Calculated properties

orthorhombic MoO3, interstitial W; r²SCAN+rVV10 (remark: the spin is unsure; a lower state may be missing; this charge state isn't settled); on-site magnetic moment of W in the +5 charge state, integrated over the PAW sphere: 0.00 μB; on-site magnetic moment of W in the +3 charge state, integrated over the PAW sphere: 0.00 μB